Calculated properties

## Si (silicon) in Fd-3m, no. 227, (111)[11-2] shear superimposed on a constant hydrostatic tensile stress of 2 GPa, other stress components relaxed, stress and strain relative to the hydrostatic state
DFT (r2SCAN) results
distance between the Si-Si neighbours that the load stretches most (at 17.5% shear strain): 2.398 Å
distance between the Si-Si neighbours that the load stretches most (at 21% shear strain): 2.406 Å
distance between the Si-Si neighbours that the load stretches most (at 24.5% shear strain): 2.414 Å
distance between the Si-Si neighbours that the load stretches most (at 28% shear strain): 2.423 Å
distance between the Si-Si neighbours that the load stretches most (at 31.5% shear strain): 2.431 Å
distance between the Si-Si neighbours that the load stretches most (at 35% shear strain): 2.440 Å

## CHCCHCC* → CCCHCC* + H* on Al/Rh-terminated RhAl(110)
rev-vdW-DF2 results
C-H distance in the transition state (breaking bond): 1.58 Å
magnitude of the transition state's imaginary frequency (rigid slab): 784 cm-1
net Bader charge on the adsorbate in the transition state: -1.66 e
zero-point correction to the forward barrier: -0.14 eV

## bare ruthenium(0001), reaction [C2H3N3]* + Ru(tmm)(CO)3 → [C2H3N3]Ru(tmm)(CO)2* + CO (Ru(tmm)(CO)3 = tricarbonyl(trimethylenemethane)ruthenium) at a full inhibitor layer of 1,2,4-triazole (bound by triazole → C2H3N3*; 3.8 per nm²), less one molecule per cell,, simulation cell cross-section 1.57 nm²
r2SCAN+rVV10 results
remark: not checked against measurements; the top may be a constrained point on the way into the layer
transition-state energy (relative to the separated reactants): -0.69 eV

## Ca and Hf co-doped wurtzite GaN (12.5% and 12.5% of cation sites, respectively), fully relaxed Ga36Ca6Hf6N48 supercell, one special quasi-random structure
DFT (LDA) results
remark: not checked against measurements
electromechanical coupling kt²: 6.6 %

## one Ni atom on free-standing monolayer 1T-SnS2 with one S vacancy in the upper face, at its deepest site
r2SCAN+rVV10 results
height above the sheet's mid-plane: -0.69 Å
Bader charge of Ni: 0.12 e
Hirshfeld moment of Ni: 0.00 μB
net spin moment: 0 μB
shortest Ni-S distance: 2.33 Å
shortest Ni-Sn distance: 2.41 Å

## Al(CH3)2Cl adsorbed on Al-terminated Al3Ta(110)
rev-vdW-DF2 results
shortest bond from adsorbate Al to surface Al: 2.69 Å
shortest bond from adsorbate Al to surface Ta: 2.79 Å
shortest bond from adsorbate C to surface Al: 2.16 Å
shortest bond from adsorbate Cl to surface Al: 2.41 Å
longest Al-C bond length within the adsorbate: 2.29 Å
Al-Cl bond length within the adsorbate: 2.37 Å

## beta-silicon nitride, complex of hafnium replacing silicon and a nitrogen monovacancy, charge +1, on the N site with 3 Si at 1.73 Å, atom: Hf with 4 N at 1.98 to 2.67 Å, part of the defect
HSE06 ΔSCF on r2SCAN geometries results
remark: such values missed their lab check, which had only other elements; the frozen core may make Hf's shifts 10 to 20% too large
core-level Hf 4f binding-energy shift (relative to Hf on Si's site at charge 0): 1.13 eV

## bare TiN(100), reaction [C6H6N]* + TiCl4 → Cl* + [C6H6N]TiCl3 at a full inhibitor layer of aniline (bound by aniline → C6H6N* + ½ H2; 4.5 per nm²), 1.78 nm² cell
optB88-vdW//r2SCAN+rVV10 results
remark: not checked against measurements; from a constrained structure, not a true saddle; the true top may be higher
transition-state energy (relative to the separated reactants): 2.02 eV

## amorphous multicomponent oxide with In, Ga and Zn cations in a mole ratio of 5:1:6, O atom (neighbours In at 2.07 Å (which has 5 O), In at 2.07 Å (5 O), In at 2.12 Å (5 O); 2.74 Å from the defect) at an O vacancy (charge +2; the missing O was bonded to 1 In, 1 Ga and 1 Zn; nearest metals Zn at 2.4 Å, Ga at 2.7 Å, In at 2.8 Å, Zn at 3.2 Å and Zn at 3.3 Å)
HSE06 on r2SCAN geometries results
remark: such values missed their lab check; a learned potential made the glass
quadrupole coupling C_Q of ¹⁷O: 4.36 MHz
field-gradient asymmetry η: 0.38

## amorphous multicomponent oxide with In, Ga and Zn cations in a mole ratio of 2:3:1, O atom (bonded to 1 In, 1 Ga and 1 Zn; 3.77 Å from the defect) at an O vacancy (charge 0; the missing O was bonded to 2 In and 1 Ga; nearest metals In at 2.2 Å, In at 2.3 Å, Ga at 2.9 Å, In at 3.0 Å and Zn at 3.4 Å)
DFT (r2SCAN) results
remark: not checked against measurements; a learned potential made the glass; it may ionize in a larger cell; with the core hole its sign may differ
initial-state O 1s binding-energy shift (relative to its element's mean in the defect-free film): 0.54 eV
initial-state O 1s binding-energy shift (relative to the same atom without the defect): -0.04 eV

## a-InGaZnO4 at a low density of 5.24 g/cm³, O atom (bonded to 2 Ga and 1 Zn; 2.50 Å from the defect) at interstitial H (charge -1; as H on metal; nearest metals Ga at 1.6 Å, Zn at 1.8 Å, Ga at 3.0 Å, Zn at 3.2 Å and Ga at 3.3 Å)
HSE06 on r2SCAN geometries results
remark: such values missed their lab check; a learned potential made the glass; usually not the lowest form at this charge
quadrupole coupling C_Q of ¹⁷O: 4.74 MHz

## 2×1 reconstruction of the clean Si(001) surface, reaction PH3(g) → PH2* + H* (dissociative adsorption; PH2 goes to the Si atom and H to the P atom) at the two atoms of one dimer (bare Si and bare P), periodic surface cell, 2.36 nm²
transition-state theory on HSE06-D3(BJ)//r2SCAN+rVV10 results
remark: r2SCAN+rVV10 missed its lab check on barriers; a lower path may exist; its electronic state is in doubt
log10 of the rate of crossing the barrier in s⁻¹ (from the gas at 1 Torr, per free site, 400 °C): 3.1
log10 of the rate of crossing the barrier in s⁻¹ (from the gas at 1 Torr, per free site, 600 °C): 3.0
log10 of the rate of crossing the barrier in s⁻¹ (from the gas at 1 Torr, per free site, 800 °C): 3.0
log10 of the rate of crossing the barrier in s⁻¹ (from the gas at 1 Torr, per free site, 1000 °C): 3.0

## aqueous conversion of [TiO(C4H6O6)(H2O)4]²⁺ (distorted octahedral, singlet, ligand bound by 1 carboxyl O, protonated at alcohol O ×2 and carboxyl O ×2) to [TiO(C4H6O6)(H2O)3]²⁺ (octahedral, singlet, ligand bound by 1 alcohol OH and 1 carboxyl O, protonated at alcohol O, carboxyl O ×2 and coordinated alcohol O), balanced by liquid water; ligand, in any protonation state: L-tartrate
PBE0-D3(BJ)/SMD//B3LYP-D4 with no outer waters results
remark: not checked against measurements
standard Gibbs energy change at 25 °C: -5.2 kJ/mol

## amorphous multicomponent oxide with In, Ga and Zn cations in a mole ratio of 10:1:1, In atom (neighbours O at 2.04, 2.07, 2.11 and 2.14 Å; nearest metal Ga at 3.26 Å; 2.46 Å from the defect) at an O vacancy (charge +1; the missing O was bonded to 3 In and 1 Ga; nearest metals Ga at 1.9 Å, In at 2.3 Å, In at 2.5 Å, In at 2.8 Å and In at 3.5 Å)
LAK on r2SCAN geometries results
remark: not checked against measurements; a learned potential made the glass; the isotropic part lacks core polarization; this form is never the stable one in HSE06
isotropic ¹¹⁵In hyperfine coupling: 83.0 MHz
principal ¹¹⁵In hyperfine value (smallest in size): 72.0 MHz
principal ¹¹⁵In hyperfine value (middle in size): 74.0 MHz
principal ¹¹⁵In hyperfine value (largest in size): 103 MHz

## the gas-phase oxidative addition PtCl2(CO)2 + SiH2Cl2 → PtH(SiHCl2)Cl2(CO)2
transition-state theory with Eckart tunneling on r2SCAN-D4//ωB97X-D3(BJ) results
remark: the same calculation in ωB97M-V missed its lab check on rates; may be far slower at low pressure
log10 of the rate constant in cm³ molecule⁻¹ s⁻¹ (100 °C, high-pressure limit): -29.3
log10 of the rate constant in cm³ molecule⁻¹ s⁻¹ (200 °C, high-pressure limit): -26.2
log10 of the rate constant in cm³ molecule⁻¹ s⁻¹ (300 °C, high-pressure limit): -24.2
log10 of the rate constant in cm³ molecule⁻¹ s⁻¹ (400 °C, high-pressure limit): -22.7

## beta-gallium oxide, complex of carbon replacing oxygen and an oxygen monovacancy, charge +1, spin 1/2, on the O site with 3 Ga at a mean 1.91 Å and the O site with 4 Ga at a mean 2.01 Å, about Cs symmetry, nucleus: Ga with 4 O at 1.88 to 2.17 Å and 1 C at 1.91 Å, 1.91 Å from the atom with the most spin, mean of 2 alike
DD-PBE0 on HSE06 geometries results
remark: this charge is never the stable one; the isotropic part lacks core polarization
isotropic ⁶⁹Ga hyperfine coupling a: -205 MHz
axial ⁶⁹Ga hyperfine coupling b (A∥ = a + 2b): 4.08 MHz